Calculated properties

| Compound | Symmetry | System | Method | Remark | Result |
|---|---|---|---|---|---|
| MoBrCl3 | C2/m | - | DFT-HSE06 | - | hole mass (harmonic mean over directions) 1.750 m_e |
| In2ZrTiF10 | #8 | - | DFT-r2SCAN | doubtful | hole mass (harmonic mean over directions) 1.011 m_e |
| LiSn3BiTe5 | #160 | - | LAK | - | hole mass (harmonic mean over directions) 0.284 m_e |
| Sr2MgS2I2 | #139 | - | DFT-r2SCAN | - | hole mass (harmonic mean over directions) 0.763 m_e; shear modulus (Hill average) 19.82 GPa; Young's modulus (Hill average) 50.53 GPa; elastic constant C11 77.37 GPa; elastic constant C12 30.39 GPa; elastic constant C13 19.33 GPa |
| Zr3Mn3Ir3Si2Ge | #44 | - | DFT-r2SCAN | - | hole mass (harmonic mean over directions) 0.365 m_e; energy of mixing from ZrMnIrGe and ZrMnIrSi in the F-43m structure -0.597 meV/atom |
| PbCdBr2I2 | #12 | 2D form, 1-layer | rVV10 | doubtful | hole mass (harmonic mean over directions) 0.937 m_e |
| Bi5SbS3Te6 | Cm | - | r2SCAN+D3(BJ) | - | hole mass (harmonic mean over directions) 0.523 m_e |
| CdZn2STe2 | P3m1 | - | DFT-PBEsol | - | hole mass (harmonic mean over directions) 0.192 m_e; shear modulus (Hill average) 21.93 GPa; Young's modulus (Hill average) 57.89 GPa; elastic constant C11 89.50 GPa; elastic constant C12 38.53 GPa |
| Sc5AgSeS7 | #160 | - | DFT-PBEsol | - | hole mass (harmonic mean over directions) 0.795 m_e; energy of mixing from Sc5AgS8 and Sc5AgSe8 in the F-43m structure 1.564 meV/atom |
| Cs2KRbTe2Se4 | #8 | - | DFT-r2SCAN | - | hole mass (harmonic mean over directions) 1.557 m_e; energy of mixing from Cs2KRbTe6 and Cs2KRbSe6 in the Cm structure -52.41 meV/atom |
| GaAlSe3 | #12 | 2D form, 1-layer | r2SCAN+D3(BJ) | - | hole mass (harmonic mean over directions) 2.769 m_e |
| LuScC3N6 | #146 | - | TASK | - | hole mass (harmonic mean over directions) 1.180 m_e |
| Cs2IBr3F2 | #107 | - | DFT-HSE06 | doubtful | hole mass (harmonic mean over directions) 2.038 m_e |
| indium monotelluride (InTe) | #166 | 2D form, 1-layer | vdW-DF2 | - | hole mass (harmonic mean over directions) 2.157 m_e |
| SrFeO6I | P312 | - | HISS | not the ground state; doubtful | hole mass (harmonic mean over directions) 4.388 m_e |
| ScGa2F9 | #164 | - | DFT-r2SCAN | doubtful: two programs disagree under PBEsol | hole mass (harmonic mean over directions) 2.904 m_e; Poisson's ratio (Hill average) 0.298; longitudinal speed of sound in a polycrystal 7.454 km/s |
| Cs3TlGa2O6 | #12 | - | DFT-r2SCAN | doubtful | hole mass (harmonic mean over directions) 0.873 m_e |
| Cd5HgS3Se3 | #8 | - | DFT (LDA) | - | hole mass (harmonic mean over directions) 0.162 m_e |
| BaOsF6 | #166 | - | r2SCAN+rVV10 | doubtful | hole mass (harmonic mean over directions) 7.965 m_e |
| ordered SrSe0.8Te0.2 | #87 | - | DFT-PBEsol | - | hole mass (harmonic mean over directions) 0.392 m_e; shear modulus (Hill average) 27.31 GPa; Young's modulus (Hill average) 67.59 GPa; elastic constant C11 92.78 GPa; elastic constant C12 22.75 GPa |
| RaS2 | #15 | - | DFT-HSE06 | - | hole mass (harmonic mean over directions) 1.453 m_e |
| GaAlInN3 | Cc | - | DFT-PBEsol | doubtful | hole mass (harmonic mean over directions) 0.419 m_e |
| Sn5GeSi6N16 | #1 | - | DFT-PBEsol | doubtful | hole mass (harmonic mean over directions) 1.426 m_e |
| titanium dichloride (TiCl2) | #160 | 2D form, 3 ML | DFT (LDA) | - | hole mass (harmonic mean over directions) 0.614 m_e |